First-principles data

compound; space group; system; theory; remark; result
indium gallium oxide (amorphous, 1 In per 5 Ga); -; "Ga atom (with a share of the trapped electrons; neighbours O at 1.90, 1.90 and 1.92 Å; nearest metal Ga at 2.56 Å; 1.35 Å from the defect) at an O vacancy (charge 0; the missing O was bonded to 4 Ga; nearest metals Ga at 1.3 Å, Ga at 1.6 Å, Ga at 2.3 Å, Ga at 2.3 Å and Ga at 3.4 Å)"; r2SCAN ΔSCF; "not checked against measurements; a learned potential made the glass"; ΔE_B(Ga 2p) with respect to the pristine-film Ga average -0.47 eV
ionizing electron–Co(CO)2(NO)(N2) collision in the gas phase that yields the Co(CO)2(N2) cation, a neutral NO fragment and 2 free electrons; -; -; PBE0-D3(BJ)//ωB97X-D3(BJ); not checked against measurements; 0 K thermochemical limit for the reaction 8.69 eV
N dangling bond (backed by two Si) with O in place of the N near the interface of Si4O5N2 on Si(001); -; depth in a-Si4O5N2 = 4.5 Å, relative to interface 2; HISS; "one site in one model; shallow levels aren't counted"; charge state stable for all Fermi levels in the Si band gap 0.00 e
wurtzite ZnO with 8.33% Be on the cation sublattice; -; (0001) film, equibiaxial strain +1%, one SQS realization, cell contents Zn44Be4O48; GGA-PBEsol; not checked against measurements; "ε_⊥(0) relative to c at fixed strain 9.87; static dielectric tensor component ε_33 at fixed strain 10.76"
TaSi2; P6_222; vacancy-mediated platinum diffusion, on the Si sublattice, in a pair with one Si vacancy; RPBE on r2SCAN geometries; the same calculation in r2SCAN missed its lab check; diffusion activation energy at constant vacancy concentration 0.85 eV
YCu2Ge2; I4/mmm; r2SCAN structure; LAK; -; average carrier speed at the Fermi level 8.44 ×10⁵ m/s
non-crystalline Ga2O3; -; Ga atom (bonded to 5 O at 1.81 to 2.30 Å) (the lower in coupling of 2 such), pristine structure from quench run 1; r²SCAN; "such values missed their lab check; a learned potential made the glass"; "NQCC C_Q for Ga-71 -23.9 MHz; asymmetry η_Q of the quadrupole coupling tensor 0.58"
Si46N32C26H28 model of a-SiCN:H at 21 at% H; -; reaction Si-H + NH3 → Si-NH2 + H2 of one molecule with one Si-H bond, at one 1.49 Å bond picked for a low product, with the attacked Si bonded to 1 H, 2 N and 1 C, and the leaving H to 1 Si; PBE0-D3(BJ) on r2SCAN+rVV10 geometries; "barely checked against measurements; the glass is a bond-switching model; this glass's gap and easiest reactions may be those of defects; probably about 0.2 eV too low, to judge by coupled cluster on molecules"; "barrier height ΔE‡ relative to the infinitely separated molecule and glass 0.90 eV; activation energy relative to the molecule's lowest-energy state next to the bond 1.33 eV"
the reaction BF3* → BF2* + F* on Ir(111); -; -; harmonic transition-state theory on RPBE//rev-vdW-DF2; the reactant is unbound in this method, so this means little; "log10 of the forward rate coefficient in s⁻¹ at 200 °C -0.5; log10 of the forward rate coefficient in s⁻¹ at 300 °C 1.5; log10 of the forward rate coefficient in s⁻¹ at 400 °C 3.0"
O-O dimer formed by self-trapped holes (peroxide, defect charge +2) in a-InGaZnO4 prepared at a cooling rate of 3 K/ps; -; charge +2, as a peroxide ion, with O bonded to Zn at 1.95 Å, In at 2.14 Å, and O bonded to Ga at 1.98 Å, In at 2.54 Å; r²SCAN; "a learned potential made the glass; the holes would rather be in the valence band"; "d(O–O) 1.488 Å; highest harmonic wavenumber of the defect with the host atoms frozen 863 1/cm; ⟨q_Bader⟩ of those O atoms -0.70 e"
interstitial H near the interface of Si3N4 on Si(001); -; 1.6 Å into the Si from interface 2, bonded to 2 Si at charge +1, bonded to 1 Si at charge -1; HSE; "one site in one model; a metastable level; this method missed its lab check; includes rebonding"; "vertical charge transition level above the Si VBM (charge -1 → 0) 0.42 eV; lattice relaxation energy following the vertical -1 → 0 transition 0.53 eV; ΔQ (0/-1) 5.2 amu^½ Å"
[In(C2O4)2(H2O)2]− in water; -; "distorted octahedral, singlet, ligand bound by 4 carboxyl O; ligand, in any protonation state: oxalate"; ωB97M-V/SMD//B3LYP-D4 with no outer waters; -; "minimum WBI of the In–O bonds to the ligand's carboxyl donor atoms 0.36; maximum bond order (Wiberg) between In and a coordinated carboxyl O 0.37; indium–water Wiberg bond order (WBO) 0.28"
reaction CO2(a) → CO(a) + O(a) on IrSi(011), Si termination, b < a < c axis convention; -; -; r2SCAN+rVV10//rev-vdW-DF2; not checked against measurements; ΔE_rxn (species adsorbed separately) 0.50 eV
gaseous Mn(CO)5⁺; -; singlet, cation of: pentacarbonylmanganese; ωB97X-D3(BJ); -; "stockholder (Hirshfeld) charge on Mn 0.16 e; least positive net Hirshfeld charge on one coordinated CO 0.13 e; max. signed Hirshfeld charge on one CO ligand 0.18 e"
gaseous Co(CO); -; name: carbonylcobalt; binary-encounter-Bethe (BEB) theory on Hartree-Fock orbitals with an ωB97M-V threshold; "not checked against measurements; Hartree-Fock's electronic state may differ from DFT's; spin-contaminated"; "total cross section for ionization by electron impact at 50 eV 5.53 Å²; total cross section for ionization by electron impact at 70 eV 5.90 Å²; total cross section for ionization by electron impact at 100 eV 5.94 Å²; total cross section for ionization by electron impact at 200 eV 5.20 Å²; total cross section for ionization by electron impact at 500 eV 3.45 Å²; total cross section for ionization by electron impact at 1000 eV 2.22 Å²"
gas-phase reaction ReCl6 → ReCl5 + Cl; -; -; r2SCAN-D4//PBE0-D3(BJ); spin-orbit coupling is treated only roughly; bond dissociation enthalpy at 298 K 168.2 kJ mol⁻¹